Computed values

HSE06 predicts that interstitial C next to interstitial H in diamond cubic Si (Fd-3m) (charge 0, spin 1/2, about C1 symmetry, nucleus: Si with 4 Si at 2.33 to 2.36 Å, 3.69 Å from the atom with the most spin) (remark: the isotropic part lacks core polarization) has a Si-29 contact hyperfine constant of -26.8 MHz and an anisotropic ²⁹Si hyperfine constant b (A∥ = a + 2b) of -3.13 MHz. harmonic transition-state theory on rev-vdW-DF2 gives the reaction CpH* → (Cp)* + H* on Al/Co-terminated CoAl(110) (remark: this method missed its lab check on barriers) a decadic logarithm of the forward rate coefficient in s⁻¹ at 200 °C of 6.4, a decadic logarithm of the forward rate coefficient in s⁻¹ at 300 °C of 7.7, a decadic logarithm of the forward rate coefficient in s⁻¹ at 400 °C of 8.6, a log10 of the site-normalized backward rate constant in s⁻¹ at unit coverages, 300 °C of 5.0 and a common logarithm of the reaction probability per molecule striking the surface from the gas at 300 °C of 0.0.